Simulation summary

Crystal; Symmetry; System; Functional; Remark; Result
one-dimensional long-period superstructure Cu3Pd; P4/mmm, #123; at 1.5 GPa; WC; -; density of states within about 0.4 eV of the Fermi energy 0.302 states/eV per atom
BiAlMg10; C2, #5; -; vdW-DF-C09; doubtful: the k-mesh, or the interpolation on it, may be too coarse; density of states within about 0.4 eV of the Fermi energy 0.428 states/eV per atom
SnGe2O3; P4/mmm; -; DFT-PBEsol; -; density of states within about 0.4 eV of the Fermi energy 0.270 states/eV per atom
NbWMo2Se8; P3m1; at 8 GPa; GFN1-xTB (tight binding); -; density of states within about 0.4 eV of the Fermi energy 0.292 states/eV per atom
Mo2Ti2SeTe7; P3m1, #156; -; DFT-PBE; -; density of states within about 0.4 eV of the Fermi energy 0.459 states/eV per atom
Ti8N5; P-4m2; +1.5% biaxial strain in the (100) plane, other dimensions held; DFT-PBEsol; -; "density of states within about 0.4 eV of the Fermi energy 0.563 states/eV per atom; ΔE vs. the undeformed cell 7.213 meV/atom; average in-plane stress (tensile positive) 6.833 GPa"
Ta4CN; P31m, #157; -0.5% biaxial strain in the (0001) plane; DFT-PBEsol; -; "density of states within about 0.4 eV of the Fermi energy 0.330 states/eV per atom; ΔE vs. the undeformed cell 1.290 meV/atom; average in-plane stress (tensile positive) -2.752 GPa"
FeCu5Se6; P3m1, #156; +3% biaxial strain in the (0001) plane; DFT-PBE; -; "density of states within about 0.4 eV of the Fermi energy 0.608 states/eV per atom; spin polarization near EF -32.40 %; maximum local spin moment 2.540 Bohr magnetons"
Al10MoW; P312, #149; +6.75% shear strain between [11-20] and [1-100]; AM05+SOC; -; density of states within about 0.4 eV of the Fermi energy 0.215 states/eV per atom
TiNbHf2O8; P-42m, #111; -1.5% biaxial strain in the (001) plane; DFT (LDA); doubtful; density of states within about 0.4 eV of the Fermi energy 0.380 states/eV per atom
Mo3NbS8; Imm2, #44; +2.4% biaxial strain in the (010) plane; PBE+rVV10L; doubtful; density of states within about 0.4 eV of the Fermi energy 0.233 states/eV per atom
Pt4S3Se5; P3m1; P3m1 order with 25% unlike pairs; optB88-vdW; -; density of states within about 0.4 eV of the Fermi energy 0.195 states/eV per atom
Fe2CoNi3B6; Amm2; -2.25% biaxial strain in the (010) plane; revTPSS; -; "density of states within about 0.4 eV of the Fermi energy 0.434 states/eV per atom; spin polarization near EF -9.31 %; maximum local spin moment 1.216 Bohr magnetons"
NbTaN2; Amm2, #38; +0.5% uniaxial strain along [100]; DFT (r2SCAN); -; "density of states within about 0.4 eV of the Fermi energy 0.157 states/eV per atom; ΔE vs. the undeformed cell 0.467 meV/atom; applied uniaxial stress (σ > 0 for tension) 3.087 GPa"
Pt7TiSi5Ge3; Pm, #6; -; DFT-PBEsol; -; density of states within about 0.4 eV of the Fermi energy 0.401 states/eV per atom
Co8TaTi3; R3m, #160; -; revPBE; -; "density of states within about 0.4 eV of the Fermi energy 1.383 states/eV per atom; spin polarization near EF -10.00 %; maximum local spin moment 0.357 Bohr magnetons"